Computed values

According to at 0 K, r2SCAN+rVV10, RbLiMg2Te3 (P3m1) has a largest component of the clamped Pockels tensor of 0.83 pm/V, a maximum clamped electro-optic figure of merit n³r of 8.2 pm/V and a maximum clamped EO figure of merit n³r/εr (εr in the field direction) of 0.87 pm/V.
At the at 0 K, the Pockels tensor level, Ca2PBr (R-3m) shows a largest component of the clamped Pockels tensor of 0.00 pm/V, a maximum clamped EO figure of merit n³r/εr (εr in the field direction) of 0.00 pm/V and a maximum clamped electro-optic figure of merit n³r of 0.0 pm/V.
At the at 0 K, PBEsol level, Tl4BSe3Br (R3m) shows a largest component of the clamped Pockels tensor of 9.35 pm/V, a maximum clamped electro-optic figure of merit n³r of 241.9 pm/V and a maximum clamped EO figure of merit n³r/εr (εr in the field direction) of 9.35 pm/V.
According to at 0 K, PBEsol, LaAgNb4O12 (P2) has a largest component of the clamped Pockels tensor of 37.36 pm/V, a maximum clamped electro-optic figure of merit n³r of 570.6 pm/V and a maximum clamped EO figure of merit n³r/εr (εr in the field direction) of 9.66 pm/V.
According to at 0 K, r2SCAN+rVV10, RbH2I2Br (Imm2) has a largest component of the clamped Pockels tensor of 15.90 pm/V, a maximum clamped electro-optic figure of merit n³r of 93.2 pm/V and a constant-strain n³r normalised by the permittivity along the field for the most favourable direction of 8.55 pm/V.
At the at 0 K, r2SCAN level, LiTaSi2O7 (P2_1) shows a largest component of the clamped Pockels tensor of 2.62 pm/V, a maximum clamped electro-optic figure of merit n³r of 13.5 pm/V and a maximum clamped EO figure of merit n³r/εr (εr in the field direction) of 1.50 pm/V.
At the at 0 K, r2SCAN+rVV10 level, defect chalcopyrite HgGa2Te4 (I-4) shows a largest component of the clamped Pockels tensor of 7.96 pm/V, a maximum clamped electro-optic figure of merit n³r of 252.6 pm/V and a constant-strain n³r normalised by the permittivity along the field for the most favourable direction of 18.14 pm/V.
At the at 0 K, r2SCAN level, KIrPbH6 (F-43m) shows a largest component of the clamped Pockels tensor of 45.47 pm/V, a maximum clamped EO figure of merit n³r/εr (εr in the field direction) of 16.77 pm/V and a maximum clamped electro-optic figure of merit n³r of 500.6 pm/V.